Simulation summary

1. a-InGaZnO4 surface, OH coverage 6.9 nm⁻², reaction O-SiHCl2* + H2O → O-SiHCl(OH)* + HCl (co-reactant's ligand exchange; following O-H* + SiHCl3 → O-SiHCl2* + HCl; the grafted Si is bonded to one O of the surface), 1.16 nm² surface cell: r2SCAN+rVV10 (remark: one patch of a glass that a learned potential made) ZPE contribution to the adsorption energy of the precursor state before reaction 0.13 eV, zero-point energy correction to the reaction energy from the separated reactants to the separated products -0.05 eV
2. otherwise H-terminated Si(001)-(2×1) with rebonded SB steps, reaction H2S(g) → SH* + H* (dissociative adsorption) at two neighbouring rebonded atoms at a step's foot (bare Si and bare Si), 4.73 nm² surface cell: r2SCAN+rVV10 ZPE contribution to the adsorption energy of the precursor state before reaction 0.08 eV, ΔZPE of reaction (separated reactants → product) 0.07 eV
3. OH-terminated α-cristobalite SiO2(101) with 4.9 OH nm⁻² as single silanols, reaction O-SiH3* + H → O-SiH2* + H2 (hydrogen abstraction by a radical; following O-H* + SiH3(NiPr2) → O-SiH3* + HNiPr2; the grafted Si is bonded to one O of the surface), 1.63 nm² supercell: r2SCAN+rVV10 (remark: no other adsorption site was searched) zero-point vibrational energy (ZPVE) correction to the adsorption energy prior to reaction 0.03 eV
4. otherwise H-covered 4H-SiC(0001) with bilayer steps, reaction NH3(g) → NH2* + H* (dissociative adsorption; NH2 goes to the Si atom and H to the C atom) at an atom of a step's edge and the lower terrace's nearest (bare C and bare Si), 2.62 nm² cell: r2SCAN+rVV10 ZPE contribution to the adsorption energy of the precursor state before reaction 0.03 eV, ΔZPE of reaction (separated reactants → product) 0.10 eV
5. fluorinated α-Al2O3(0001) with 15.3×10¹⁴ F/cm², ligand transfer F* + Sn(acac)2 → acac* + SnF(acac), which hands acac to a top Al atom (originally bonded to 3 O and 3 F), 1.37 nm² surface cell: r2SCAN+rVV10 zero-point energy contribution to the adsorption energy prior to reaction 0 eV, zero-point energy correction to the reaction energy, from separated reactants to separated products -0.03 eV
6. fluorinated rutile SnO2(110), with 9.3 F per nm², ligand transfer F* + AlCl(CH3)2 → CH3* + AlFCl(CH3), which hands CH3 to a top Sn atom (originally bonded to 5 O and 1 F), 1.29 nm² cell: r2SCAN+rVV10 (remark: its electronic state is in doubt; sensitive to the slab's thickness) zero-point energy contribution to the adsorption energy prior to reaction -0.03 eV
7. hydroxylated monoclinic ZrO2(-111), with 4.5 bridging OH per nm², reaction OH* + MeSO3H → O3SMe* + H2O (surface group's replacement), 1.33 nm² cell: r2SCAN+rVV10 ZPE contribution to the adsorption energy of the precursor state before reaction -0.02 eV
8. AlN(0001) 2×2 (N adatoms, H-covered), reaction AlCl3(g) + H* → AlCl2* + HCl(g) (exchange with a surface group; the molecule's Cl atom bonds to the surface group's H atom, and the rest of the molecule stays on the surface) at a surface N adatom, 1.00 nm² surface cell: r2SCAN+rVV10 ZPE contribution to the adsorption energy of the precursor state before reaction 0.03 eV, zero-point energy correction to the reaction energy from the separated reactants to the separated products -0.12 eV